Simulation summary

Zr2Fe3Al (P63/mmc) by r2SCAN -> modulus of elasticity in shear 81 GPa, modulus of elasticity 201 GPa
Al3Ga3Au4Ag2O12 (P2/m) by HSE06 -> computed min. direct gap 1.97 eV, computed Eg^SOC 1.88 eV, crystallographic density Dx 8.88 g/cm^3, energy relative to the most stable decomposition products 13 meV atom⁻¹
Bi11CmO12(SO3)6 (P1) by HSE06 -> computed min. direct gap 3.55 eV
GaSb3O6 (P-1) by r2SCAN -> formation enthalpy -1.53 eV/atom
Sr2BiInO6 (P21/c) by r²SCAN+rVV10 -> crystallographic density Dx 7.01 g/cm^3, energy relative to the most stable decomposition products -30 meV atom⁻¹, energy of cohesion 4.82 eV/atom
Al10Mg3Gd12Si6O48 (P1) by HSE06 -> computed min. direct gap 4.92 eV
ZnGa4As4Te (P-3m1), (0001) surface by r²SCAN+rVV10 -> surface energy 0.20 J m-2
AgMg2GaS4 (silver magnesium gallium sulfide) (I-42m) by r2SCAN -> magnetic moment per atom 0.00 μB/atom
Ag14Co17Mn4O42 (silver cobalt manganese oxide) (P3) by r²SCAN+U+rVV10 -> formation enthalpy -1.00 eV/atom
CsSc2NbS4 (cesium scandium niobium sulfide) (P2/c) by r²SCAN+rVV10 -> maximum local moment m_max 1.01 Bohr magnetons, saturation magnetic polarisation Js 0.00 T, absolute value of the spin polarization at EF 0.00 %, energy of the lowest non-ferromagnetic order relative to the ferromagnetic state -141 meV per magnetic atom
SrInGe4N7 (P31c), no spin by r2SCAN -> crystallographic density Dx 5.94 g/cm^3, energy of cohesion 4.44 eV/atom
NiSi3 (nickel silicide) (R-3m) by r2SCAN -> magnetic moment per atom 0.00 μB/atom